{"formula": "2-butyne adsorbed on α-cristobalite SiO2(101) with 4.9 single silanols per nm²", "case": "adsorbed as the whole molecule, 0.61 per square nanometre", "xc": "r²SCAN+rVV10", "remark": "this method missed its lab check", "adsorption energy (negative if bound) [eV]": -0.58}
{"formula": "CuAu-ordered GaAlAs2", "sg": "P-4m2", "case": "Sb on Al's site, an ordered alloy", "xc": "r2SCAN", "number of unpaired electrons (q = +2)": 0.0, "number of unpaired electrons (q = +1)": 1, "number of unpaired electrons (q = 0)": 0.0, "Sb site-projected magnetic moment inside the PAW augmentation sphere, defect charge +1 [μB]": 0.09}
{"formula": "BaCd", "sg": "#221", "xc": "PBEsol + Boltzmann transport with electron-phonon scattering", "remark": "the same calculation in r2SCAN missed its lab check", "phonon contribution to the electrical resistivity at 295 K [micro-ohm cm]": 22.4, "electron mean free path λ at 295 K, from the ρλ product and the phonon-limited resistivity [nm]": 6.74}
{"formula": "interstitial O in amorphous In-Zn-O with an In/Zn atomic ratio of 1/2", "case": "at a site where it rests at charge 0 as a peroxide ion, with O bonded to In at 2.18 Å, In at 2.23 Å, In at 2.32 Å, and O bonded to Zn at 2.02 Å, Zn at 2.05 Å, Zn at 2.27 Å, Fermi level at the conduction band minimum, against ½O2", "xc": "r2SCAN", "remark": "a learned potential made the glass; not checked against measurements, and a related check on crystals missed; a single hole may be bound too weakly; one site in one model; includes a lasting rearrangement of the glass; a lower form of another sort isn't counted", "ΔEf (charge -1) [eV]": 0.41}
{"formula": "amorphous oxide with a metal composition of In:Ga:Zn = 2:1:2", "case": "O atom (bonded to 1 In, 1 Ga and 2 Zn; 3.64 Å from the defect) at interstitial H (charge +1; as a hydroxyl; nearest metals Ga at 2.3 Å, Zn at 2.4 Å, Ga at 2.5 Å, Ga at 2.9 Å and In at 3.3 Å)", "xc": "r2SCAN", "remark": "not checked against measurements; a learned potential made the glass; includes a lasting rearrangement of the glass; without the cell's charged background, about 0.2 eV higher per unit of positive charge; with the core hole its sign may differ", "ΔEB(O 1s, initial state) with respect to the pristine-film O average [eV]": 0.30, "initial-state ΔBE(O 1s) vs. the same atom without the defect [eV]": 0.06}
{"formula": "bimolecular gas-phase insertion step SiCl₂ + WOF₄ → WO(SiCl₂F)F₃", "xc": "transition-state theory with Eckart tunneling on r²SCAN-D4//ωB97X-D3(BJ)", "remark": "the same calculation in ωB97M-V missed its lab check on rates; overstated, as the saddle lies below the reactants; may be far slower at low pressure", "log10(k∞/cm³ molecule⁻¹ s⁻¹) at 100 °C": -11.6, "log10(k∞/cm³ molecule⁻¹ s⁻¹) at 200 °C": -12.3, "log10(k∞/cm³ molecule⁻¹ s⁻¹) at 300 °C": -12.7, "log10(k∞/cm³ molecule⁻¹ s⁻¹) at 400 °C": -13.0}
{"formula": "Si–W pair (neutral atoms, isolated)", "case": "collision: head-on, energy: CM frame, electronic state: lowest found", "xc": "scalar-relativistic ωB97M-V", "remark": "not checked against measurements; lacks spin-orbit coupling, which matters here", "distance of closest approach r0 at E = 1 eV [Å]": 1.763, "distance of closest approach r0 at E = 3 eV [Å]": 1.682, "distance of closest approach r0 at E = 10 eV [Å]": 1.515, "distance of closest approach r0 at E = 30 eV [Å]": 1.299, "distance of closest approach r0 at E = 100 eV [Å]": 1.035}
{"formula": "gaseous SbH2(iPr)⁻", "case": "doublet, anion of: dihydrido(isopropyl)antimony", "xc": "ωB97X-D3(BJ)", "remark": "the ion is at best metastable", "Hirshfeld charge on Sb [e]": -0.31, "q_min (Hirshfeld, one terminal H on central Sb) [e]": -0.18, "max. Hirshfeld charge per terminal H on central Sb [e]": -0.11, "q_Hirshfeld(iPr) [e]": -0.40, "net Hirshfeld spin population at the Sb site": 0.54, "min. Hirshfeld spin pop. per terminal H on central Sb": 0.02}
{"formula": "dissociation of CH₂NH₂* into CHNH₂* and H* on Si-terminated hexagonal MoSi₂(101̄1)", "xc": "rev-vdW-DF2", "length of the breaking C-H bond in the transition state [Å]": 1.53, "modulus of the imaginary harmonic frequency of the transition structure on a rigid slab [1/cm]": 1048, "net Bader charge of the adsorbate at the transition state [e]": -1.01, "zero-point energy contribution to the forward activation barrier [eV]": -0.17}
{"formula": "a-Al₂O₃ with OH coverage of 7.2 nm⁻²", "case": "surface Al atom (bonded to 5 O, and to N of the adsorbate; 1.9 Å below the adsorbate-free surface's top heavy atom) beside intact adsorbed HNEtMe, surface concentration Γ = 0.90 nm⁻²", "xc": "HSE06 ΔSCF on r²SCAN+rVV10 geometries", "remark": "one small patch, and a learned potential made the glass; the surface is metastable, as it has a lower form", "Al 2p3/2 chemical shift referenced to the substrate's own Al 2p3/2 line [eV]": 0.47}
{"formula": "low-density non-crystalline InGaZnO₄ (mass density 5.53 g/cm³)", "case": "O atom (bonded to 1 In, 2 Ga and 1 Zn; 3.08 Å from the defect) at interstitial H (charge -1; as H on metal; nearest metals Zn at 1.8 Å, In at 1.9 Å, Ga at 2.6 Å, Zn at 2.7 Å and Ga at 3.4 Å)", "xc": "r2SCAN", "remark": "such values missed their lab check; a learned potential made the glass; usually not the lowest form at this charge", "C_Q(¹⁷O) [MHz]": 2.30, "quadrupolar asymmetry parameter ηQ": 0.10}
{"formula": "ZrAl₃", "sg": "#139", "case": "(101) surface plane, outer planes as cut: Al/Zr/Al/Al at depths of 0.0/0.5/1.0/1.5 Å, axes: 4.0 × 4.0 × 17.3 Å", "xc": "optB88-vdW//rev-vdW-DF2", "remark": "not checked against measurements", "work function [eV]": 4.42, "observed": "ZrAl3 (phase not stated): work function = 3.31 eV (1400 K, approximate)"}
{"formula": "a-InGaO (In:Ga = 3:1)", "case": "O atom (bonded to 2 In and 1 Ga; 3.64 Å from the defect) at interstitial H (charge +1; as a hydroxyl; nearest metals Ga at 2.4 Å, In at 2.5 Å, Ga at 2.5 Å, In at 2.6 Å and In at 3.3 Å)", "xc": "r2SCAN", "remark": "such values missed their lab check; a learned potential made the glass", "C_Q(¹⁷O) [MHz]": 6.25, "quadrupolar asymmetry parameter ηQ": 0.16}
{"formula": "amorphous oxide with a metal composition of In:Ga:Zn = 10:1:1", "case": "In atom (neighbours O at 2.10, 2.16, 2.17 and 2.36 Å; H at 1.85 Å; nearest metal Zn at 2.96 Å; 1.85 Å from the defect) at an O vacancy holding one H (charge -1; as H on metal; the missing O was bonded to 3 In and 1 Zn; nearest metals In at 1.7 Å, In at 2.0 Å, In at 2.3 Å, In at 3.5 Å and In at 3.9 Å)", "xc": "LAK ΔSCF on r²SCAN geometries", "remark": "not checked against measurements; a learned potential made the glass; it may ionize in a larger cell; metals trap two of the electrons, and in HSE06 such forms are almost never as stable as charge +1; without the cell's charged background, about 0.2 eV higher per unit of positive charge", "ΔBE(In 3d) relative to the In mean in the defect-free film [eV]": 0.19}
{"formula": "SiH₃CH₂CHCH₂ surface species on a CoSi₂(111) slab with silicon termination", "xc": "detailed balance with unit sticking on rev-vdW-DF2", "remark": "this method missed its lab check on binding energies", "log10 of the desorption rate constant in s⁻¹ at 200 °C": 11.0, "log10 of the desorption rate constant in s⁻¹ at 300 °C": 12.2, "log10 of the desorption rate constant in s⁻¹ at 400 °C": 13.0}
{"formula": "gas-phase reaction MoO2Br2 + Si(OH)(NH2)3 → MoO(OSi(NH2)3)(OH)Br2", "case": "second reactant: a molecular model of a silanol on nitride; surface modeled: silicon nitride", "xc": "PW6B95-D3(BJ)//ωB97X-D3(BJ)", "remark": "not checked against measurements; the new group bends back onto the metal, which a surface may not allow", "enthalpy of reaction at 298 K [kJ mol⁻¹]": -54.4}
{"formula": "Hf₀.₅Zr₀.₅O₂ in the monoclinic P21/c phase with cation-site fractions of 6.25% La and 3.12% Ti and a compensating O-site vacancy fraction of 1.56%", "case": "zero pressure, one Zr₁₅Hf₁₄La₂TiO₆₃ SQS", "xc": "r²SCAN+rVV10", "average Bader charge of La [e]": 2.15, "average Bader charge of Hf [e]": 2.72, "average Bader charge of Zr [e]": 2.68, "average Bader charge of Ti [e]": 2.31, "average Bader charge of O [e]": -1.35}
{"formula": "CpH adsorbed on Si-terminated ZrSi2(021) (axes c < a < b)", "xc": "r²SCAN+rVV10//rev-vdW-DF2", "remark": "the same calculation in rev-vdW-DF2 missed its lab check", "adsorption energy E_ads (negative = bound) [eV]": -1.72, "formation energy relative to CH₄(g) and H₂(g) [eV]": 5.04}
{"formula": "non-crystalline SiCN hydrogenated to 21 at.% H (cell formula Si₄₆N₃₂C₂₆H₂₈)", "case": "reaction Si-C + NH3 → Si-NH2 + H-C of one molecule with one Si-C bond, for cleavage of one typical Si–C bond of length 1.91 Å, Si center bound to 2 N and 2 C, departing C bound to 4 Si, angles at C of 98°, 118° and 137° to the bond", "xc": "transition-state theory on r²SCAN+rVV10", "remark": "not checked against measurements; the glass is a bond-switching model; this glass's gap and easiest reactions may be those of defects; may be several orders of magnitude too high; no tunnelling or back reaction", "intrinsic rate constant at 25 °C with the molecule in place at the bond (log10 of the value in s⁻¹)": -35.4, "log10(r/s⁻¹) for the per-bond rate r at 25 °C and an equilibrium gas pressure of 1 bar": -35.4}
{"formula": "t-ZrO₂ (101) slab in vacuum (P42/nmc, 5 cation layers)", "case": "Miller indices referred to a 3.6 × 3.6 × 5.2 Å cell, NH substituted for O, 4 per 45 Å² surface cell on each side", "xc": "r²SCAN+rVV10", "remark": "not checked against measurements", "cation Bader charge averaged over cation layer 1 on both sides (layer 1 = outermost) [e]": 2.56, "cation Bader charge averaged over cation layer 2 on both sides (layer 1 = outermost) [e]": 2.69, "cation Bader charge averaged over cation layer 3 on both sides (layer 1 = outermost) [e]": 2.69}
{"formula": "W", "sg": "#229", "case": "under uniaxial tension along [210], all other stress components relaxed", "xc": "r2SCAN", "lateral strain ε_lat normal to the plane containing the load axis and [001] at 1% longitudinal tensile strain [%]": -0.3, "lateral strain ε_lat normal to the plane containing the load axis and [001] at 2.5% longitudinal tensile strain [%]": -0.8, "lateral strain ε_lat normal to the plane containing the load axis and [001] at 5% longitudinal tensile strain [%]": -1.5, "lateral strain ε_lat normal to the plane containing the load axis and [001] at 7.5% longitudinal tensile strain [%]": -2.2, "lateral strain ε_lat normal to the plane containing the load axis and [001] at 10% longitudinal tensile strain [%]": -3.0, "lateral strain ε_lat normal to the plane containing the load axis and [001] at 12.5% longitudinal tensile strain [%]": -3.9}
{"formula": "bare TiN(100) versus amorphous SiO₂ with 4.1 OH per nm²", "case": "initial uptake of bis(tert-butylimido)bis(dimethylamido)molybdenum after the inhibitor 3-hexyne (100 Pa; a layer with a one-molecule gap in each cell wherever it stays), 10 Pa precursor partial pressure", "xc": "transition-state theory on rev-vdW-DF2//r²SCAN+rVV10 (no better than guessing on published processes)", "remark": "this method missed its lab check on sticking probabilities; first steps on ideal surfaces, not a film's selectivity; one patch of a glass that a learned potential made; the slab has a lower form; this approach missed its lab check on selectivity; uptake on SiO2 may be too high; uptake on TiN(100) is rough", "log10 of the uptake rate on TiN(100) over that on SiO₂ at 150 °C": 0.0, "log10 of the uptake rate on TiN(100) over that on SiO₂ at 250 °C": 0.0}
{"formula": "isolated system of two neutral aluminum atoms", "case": "lowest-energy spin-unrestricted solution found", "xc": "scalar-relativistic CCSD(T)", "remark": "unlike r2SCAN's", "Nα − Nβ at R = 0.15 Å": 0.00, "Nα − Nβ at R = 0.7 Å": 0.00}
{"formula": "hydroxylated monoclinic HfO2(-111), with 2.3 terminal OH and 2.3 bridging OH per nm²", "case": "C atom (in C12H30HfN3; bonded to 3 H and C; one of 6 alike) of the adsorbed product of the step O-H* + Hf(NEt2)4 → O-Hf(NEt2)3* + HNEt2, coverage 0.76 per nm²", "xc": "r²SCAN ΔSCF on r²SCAN+rVV10 geometries", "remark": "its lab check passed, but had no case like this; the product may have lower forms", "C 1s core-level binding energy (CLBE, from the surface's pre-adsorption vacuum level, aligned to one measured peak) [eV]": 289.65}
{"formula": "C", "sg": "#227", "case": "Fe diffusing interstitially, path: the lowest for long-range travel, charge 0", "xc": "r2SCAN", "remark": "a rival form or path lies close; a doubtful electronic state; this method missed its lab check", "energy barrier to migration with the cell volume changed hydrostatically by -1.5% [eV]": 1.173, "energy barrier to migration with the cell volume changed hydrostatically by +1.5% [eV]": 1.035, "lowest migration barrier over all orientations under -2% biaxial strain in the (001) plane [eV]": 1.227, "lowest migration barrier over all orientations under +2% biaxial strain in the (001) plane [eV]": 0.928, "Em under [110] uniaxial stress at -1% strain (most favourable orientation) [eV]": 1.241, "Em under [110] uniaxial stress at +1% strain (most favourable orientation) [eV]": 1.178}
{"formula": "the gas-phase dissociation Si(NEt2)(OMe)2⁺ → Si(NEt2)(OMe) + OCH3⁺ (rearranged)", "xc": "ωB97M-V//ωB97X-D3(BJ)", "remark": "not checked against measurements", "energy of dissociation at 0 K [eV]": 4.37}
{"formula": "[Ti(H₃SiO₄)(OH)(H₂O)₄]2+ cation in aqueous media", "case": "octahedral, singlet, ligand bound by 1 O, protonated at O ×3; ligand, in any protonation state: silicate", "xc": "B3LYP-D4/C-PCM with no outer waters", "distance from the most positive H to its bonded O atom [Å]": 0.973, "zero point energy EZP [kJ mol⁻¹]": 419.9, "co-ordination number of the titanium centre": 6}
{"formula": "bixbyite In₂O₃", "case": "Y on the In site, 1 × 10²⁰ cm⁻³ neutral defects on C2 indium sites", "xc": "HSE06 (partly with r²SCAN force constants) + T-matrix and Boltzmann transport", "remark": "the same calculation in r2SCAN missed its lab check", "mode-averaged phonon-defect scattering rate at ν = 0.5 THz [ns⁻¹]": 0.0030, "mode-averaged phonon-defect scattering rate at ν = 1 THz [ns⁻¹]": 0.043, "mode-averaged phonon-defect scattering rate at ν = 1.5 THz [ns⁻¹]": 0.21, "mode-averaged phonon-defect scattering rate at ν = 2 THz [ns⁻¹]": 0.67, "mode-averaged phonon-defect scattering rate at ν = 3 THz [ns⁻¹]": 3.5, "mode-averaged phonon-defect scattering rate at ν = 4 THz [ns⁻¹]": 6.1}
{"formula": "amorphous oxide with a metal composition of In:Ga:Zn = 3:1:1", "case": "O atom (bonded to 3 In and 1 Zn; 2.37 Å from the defect) at interstitial H (charge -1; as a hydroxyl; nearest metals In at 2.7 Å, In at 2.8 Å, In at 2.9 Å, Ga at 2.9 Å and Zn at 3.1 Å)", "xc": "r2SCAN", "remark": "not checked against measurements; a learned potential made the glass; it may ionize in a larger cell; metals trap two of the electrons, and in HSE06 such forms are almost never as stable as charge +1; includes a lasting rearrangement of the glass; without the cell's charged background, about 0.2 eV higher per unit of positive charge; with the core hole its sign may differ", "ΔEB(O 1s, initial state) with respect to the pristine-film O average [eV]": -0.16, "initial-state ΔBE(O 1s) vs. the same atom without the defect [eV]": -0.18}
{"formula": "regular Zn-O bond near the a-Al₂O₃/a-InGa₃Zn₂O₈ interface", "case": "0.5 Å into the amorphous InGa3Zn2O8 from interface 2, total charge 0, reaction: Zn-O + H2 → Zn-H + H-O", "xc": "HSE06", "remark": "one path at one site in one model; the H2 is bound to the site; not checked against measurements", "saddle-point energy relative to the neutral site and H₂ at infinite separation [eV]": 1.25, "final-state energy relative to the isolated neutral site and gas-phase H₂ [eV]": 0.99}
{"formula": "Cu₃Al", "sg": "#59", "case": "0.2 at.% Cu excess, a < b", "xc": "r²SCAN + transition-state theory with r²SCAN vibrations", "remark": "this method missed its lab check on diffusion in compounds; leaves out a mechanism that could be faster; a lower path may exist", "Arrhenius activation energy of the b-axis net-transport diffusion coefficient (not the tracer one) of Al at 300 °C [eV]": 2.45, "log10 of the mass-transport (non-tracer) diffusion coefficient of Al along the b axis in cm²/s at 100 °C": -31.6, "log10 of the mass-transport (non-tracer) diffusion coefficient of Al along the b axis in cm²/s at 300 °C": -21.3, "log10 of the mass-transport (non-tracer) diffusion coefficient of Al along the b axis in cm²/s at 400 °C": -18.1, "D0,b(Al), net-transport diffusion coefficient, not tracer [cm²/s]": 2, "activation volume for net-transport (non-tracer) diffusion of Al along the b axis [atomic volumes]": 0.94}
{"formula": "the gas-phase reaction Ir(thd)(CO)2 + H2 → IrH(CO)2 + Hthd", "case": "thd: 2,2,6,6-tetramethyl-3,5-heptanedionato", "xc": "transition-state theory on ωB97M-V//PBE0-D3(BJ)", "remark": "not checked against measurements; the saddle lies below the separated products; oxidative addition wasn't searched", "log10 of the reaction frequency per molecule (s⁻¹) in 100 Pa of co-reactant at 200 °C": -9.9, "log10 of the reaction frequency per molecule (s⁻¹) in 100 Pa of co-reactant at 300 °C": -7.4, "log10 of the reaction frequency per molecule (s⁻¹) in 100 Pa of co-reactant at 400 °C": -5.6}